[DFT (r2SCAN)] lanthanum copper antimonide (LaCuSb) in P6_3/mmc: calculated band-gap energy = 0.00 eV
[hybrid DFT (HSE06)] cesium cadmium bromide (Cs2CdBr4) in P2_1/c: calculated band-gap energy = 4.60 eV
[DFT (r2SCAN)] sodium lead magnesium fluoride (Na2PbMgF6) in R3: calculated band-gap energy = 5.23 eV
[hybrid DFT (HSE06)] ZrTeS4 in P2/m: calculated band-gap energy = 1.48 eV
[hybrid DFT (HSE06)] TlCo(SO4)2 in C2/m: calculated band-gap energy = 2.31 eV
[hybrid DFT (HSE06)] K2NaOCl in Amm2: calculated band-gap energy = 2.73 eV
[hybrid DFT (HSE06)] K6O2BrCl in Cmmm: calculated band-gap energy = 2.32 eV
[r2SCAN+rVV10] francium silver thorium telluride (FrAgThTe3) in Cmcm: calculated band-gap energy = 1.61 eV
[DFT (r2SCAN)] Pd-Sn compound Pd5Sn3 in Cmmm: calculated band-gap energy = 0.00 eV
[DFT (r2SCAN)] ScWTcOs in F-43m: calculated band-gap energy = 0.00 eV
[hybrid DFT (HSE06)] zirconium telluride (Zr2Te3) in C2/m: calculated band-gap energy = 0.00 eV
[hybrid DFT (HSE06)] Ag3PuBr2F6 in C2/m: calculated band-gap energy = 0.58 eV
[hybrid DFT (HSE06)] C20H16Br2CuN8O8 in P-1: calculated band-gap energy = 2.96 eV
[hybrid DFT (HSE06)] Ba7Cr(BO3)6 in P-1: calculated band-gap energy = 1.85 eV
[DFT (r2SCAN)] yttrium ruthenium silicide (Y2Ru3Si) in P6_3/mmc: calculated band-gap energy = 0.00 eV
[DFT (r2SCAN)] K2Sr3Si3O10 in C2/c: calculated band-gap energy = 5.32 eV
[hybrid DFT (HSE06)] C6H8CdN10O2 in Fdd2: calculated band-gap energy = 5.67 eV
[hybrid DFT (HSE06)] lithium barium uranium oxide (LiBa4U3O12) in Im-3m: calculated band-gap energy = 3.81 eV
[hybrid DFT (HSE06)] Ba6TeS4 in Cmcm: calculated band-gap energy = 0.00 eV
[DFT (r2SCAN)] Na3Mg2SbO6 in C2/m: calculated band-gap energy = 4.10 eV
[DFT (r2SCAN)] Mg4IrIn3 in P4/mmm: calculated band-gap energy = 0.00 eV
[hybrid DFT (HSE06)] C12H10O2 in P-1: calculated band-gap energy = 4.09 eV
[hybrid DFT (HSE06)] thulium cadmium indium chloride (TmCdInCl6) in P-31c (remark: 4f levels left out): calculated band-gap energy = 3.82 eV
[hybrid DFT (HSE06)] sodium aluminum hydride (NaAlH4) in Cmcm: calculated band-gap energy = 6.03 eV
[hybrid DFT (HSE06)] KIO2F2 in Pca2_1: calculated band-gap energy = 5.71 eV
[hybrid DFT (HSE06)] strontium magnesium cadmium bromide (SrMgCdBr6) in P-31c: calculated band-gap energy = 4.69 eV
[DFT (r2SCAN)] SrNi4Sn6 in I-42m: calculated band-gap energy = 0.00 eV
[hybrid DFT (HSE06)] rubidium lithium protactinium selenide (Rb2LiPa2Se6) in C2/m: calculated band-gap energy = 1.03 eV
[hybrid DFT (HSE06)] cobalt titanium fluoride (CoTiF6) in C2/m: calculated band-gap energy = 3.84 eV
[hybrid DFT (HSE06)] Cs2Ca2Si3O9 in Pc: calculated band-gap energy = 5.99 eV
[hybrid DFT (HSE06)] FeCl6 in P-1: calculated band-gap energy = 1.12 eV
[r2SCAN+rVV10] lithium lead neptunium selenide (Li3Pb2NpSe6) in C2/m: calculated band-gap energy = 0.00 eV